Computed values

* interstitial O in a heterostructure of amorphous HfO2 between Ti3AlC(001) electrodes, interface 2, 1.8 Å from the electrode's surface plane, 7.2×10¹³ /cm²: DFT-PBEsol (remark: one site in one model) Bader charge transfer from defect to electrode, in electrons gained by the electrode -0.88, Bader charge on O -1.49 e
* iridium cluster (n = 2) on a monolayer MoTe2 support, unreacted with the surface: rev-vdW-DF2 (remark: the same calculation in r2SCAN+rVV10 missed its lab check; rests on an intact structure that is metastable against reacting with the surface) energy of the heaped or upright form less the flat-lying form 0.37 eV
* slab model of the tetragonal HfO2 (110) surface (P42/nmc, free-standing, 6 cation layers), -3% biaxially strained bare slab, indexed to a 3.6 × 3.6 × 5.2 Å cell: one-shot HSE06 on r2SCAN+rVV10 orbitals and geometries (remark: not checked against measurements; it may have no barrier to the lower form; only metastable; the k-mesh can miss a band edge) average bulk-based EA of the two surfaces 3.04 eV
* the reaction CH2CHCHCH2O* + O* → CH2CHCHCHO* + OH* on Rh(111): r2SCAN+rVV10//rev-vdW-DF2 (remark: not checked against measurements; the slab's lower magnetic state isn't used) reaction energy E_rxn, non-interacting separate adsorbates -0.37 eV
* aqueous reaction of HF with [In(OH)3-NH2]⁻, a cluster representing InN in base, to break the In-N bond, with 3 extra explicit water molecules and 1 M etchant, route where the new group first attaches to the metal: ωB97M-V/C-PCM//B3LYP-D4 (remark: this method missed its lab check; the change with temperature is unreliable; the metal has fewer neighbors than in many solids, so may react far more easily than its film; the metal may hold too few waters; ωB97M-V's barriers on metals are below measured ones) log10 of the reaction rate per bond in 1/s from the Eyring equation at 80 °C with 1 M etchant 6.9
* amorphous oxide with a metal composition of In:Ga:Zn = 5:1:6, O atom (bonded to 1 In and 3 Zn; 3.34 Å from the defect) at interstitial H (charge -1; as H on metal; nearest metals In at 1.9 Å, Zn at 1.9 Å, Zn at 3.0 Å, In at 3.1 Å and In at 3.3 Å): DFT-r2SCAN (remark: not checked against measurements; a learned potential made the glass; usually not the lowest form at this charge; without the cell's charged background, about 0.2 eV higher per unit of positive charge; with the core hole its sign may differ) initial-state O 1s core-level shift (CLS) from the mean O binding energy in the defect-free film -0.01 eV, initial-state oxygen 1s core-electron binding energy minus that of the same atom without the defect -0.05 eV
* He–Zr pair (neutral atoms, isolated), lowest of the calculated electronic states: scalar-relativistic r2SCAN relative energy E_rel of the second-lowest vs. the lowest electronic configuration found at 1.4 Å 0.38 eV, relative energy E_rel of the second-lowest vs. the lowest electronic configuration found at 1.5 Å 0.45 eV, relative energy E_rel of the second-lowest vs. the lowest electronic configuration found at 1.6 Å 0.50 eV, relative energy E_rel of the second-lowest vs. the lowest electronic configuration found at 1.8 Å 0.55 eV, relative energy E_rel of the second-lowest vs. the lowest electronic configuration found at 2 Å 0.42 eV, relative energy E_rel of the second-lowest vs. the lowest electronic configuration found at 2.2 Å 0.30 eV
* gas-phase dissociative electron attachment e⁻ + AlH(NMe2)2 → Al(NMe2)2 + H⁻: r2SCAN-D4//ωB97X-D3(BJ) (remark: not checked against measurements) 0 K thermochemical limit for the reaction 2.83 eV
* amorphous Al2O3 with 7.2 F per nm², ligand transfer F* + HCl → Cl* + HF, which hands Cl to a top Al atom (originally bonded to 2 O and 2 F), 1.11 nm² cell: r2SCAN+rVV10 (remark: this method missed its lab check on barriers; a lower path may exist; one patch of a glass that a learned potential made; the barrier may be largely the molecule's release from another site; the surface is metastable, as it has a lower form) activation barrier relative to the adsorbed state 0.72 eV, transition state energy with respect to the separated reactants 0.12 eV, backward barrier from the adsorbed product state 0.36 eV, maximum energy climb along the path through desorption, from any state to a later one 0.84 eV
* diffusion of the interstitial N along the Σ3 (111)[1-10] symmetric tilt grain boundary in CsCl-type RhAl: DFT-PBEsol (remark: not checked against measurements) segregation energy relative to the same defect in bulk RhAl (negative = favourable) -1.27 eV
* niobium bromide NbBr5 in Pnma, orthorhombic: RPBE//rev-vdW-DF2 (remark: not checked against measurements) harmonic-phonon reaction free energy for formation from solid Nb and Br2 gas (200 °C, 1 bar) -0.536 eV/atom, harmonic-phonon reaction free energy for formation from solid Nb and Br2 gas (300 °C, 1 bar) -0.473 eV/atom, harmonic-phonon reaction free energy for formation from solid Nb and Br2 gas (400 °C, 1 bar) -0.412 eV/atom
* missing O atom near the interface of amorphous Y2O3 with amorphous SiO2, 0.7 Å into the amorphous Y2O3 from interface 1, total charge +1, reaction: H in the O vacancy → the vacancy + H on a nearby anion: HSE06 + transition-state theory with a kT/h prefactor (remark: one path at one site in one model; the products have a lower arrangement; not checked against measurements) decadic logarithm of the ZPVE-corrected rate constant of the reverse reaction in s⁻¹ at 125 °C 4.7, decadic logarithm of the ZPVE-corrected rate constant of the reverse reaction in s⁻¹ at 400 °C 8.3
* the gas-phase dissociative electron attachment e⁻ + Ta(NtBu)(NMe2)3 → Ta(NtBu)(NMe2)2⁻ + NMe2: r2SCAN-D4//ωB97X-D3(BJ) (remark: not checked against measurements) 0 K thermochemical limit for the reaction 3.32 eV
* indium gallium zinc oxide InGaZnO4 in P2/m, monoclinic, S(O) defect, ordered cation arrangement, at the O site with 2 Ga and 2 Zn nearest neighbours, mean distance 2.03 Å, net magnetization 1 μB in charge state +1 and 0 μB in charge state 0, metastable structure in charge state 0: DD-r2SCAN (remark: one charge is never the lowest (negative U); such barriers missed their lab check, and real ones can be far lower) ΔEb for electron capture, q = +1 (classical, from potential energy curves along the configuration coordinate) 0.89 eV, activation barrier for capture of an electron at charge +1, Marcus model 1.21 eV, classical hole-capture energy barrier from the crossing of the configuration-coordinate curves, initial charge 0 0.18 eV, nonradiative hole capture barrier in the Marcus approximation, charge state 0 before capture 0.10 eV
* the reaction CH3CH(CH3)O* + NH3* → CH3CH(CH3)OH* + NH2* on N/Ti-terminated TiN(100): r2SCAN+rVV10//rev-vdW-DF2 (remark: not checked against measurements) reaction energy E_rxn, non-interacting separate adsorbates 1.02 eV
* gallium phosphide GaP in F-43m, cubic, intrinsic stacking fault on (111), short repeat cell: HSE06 on r2SCAN geometries (remark: the same calculation in r2SCAN missed its lab check on alloys) fault energy per unit area 39.4 mJ/m²